| Compound | Space group | Case | Theory | Remark | Highest optical phonon frequency at Γ [cm⁻¹] |
|---|---|---|---|---|---|
| LiRhAl₂ | Fm3̄m | +1% isotropic strain within the (001) plane | PET-OMat-S (machine-learned potential) | without LO-TO splitting | 437 |
| BSb | P-6m2 | - | r2SCAN+rVV10 | without LO-TO splitting | 733 |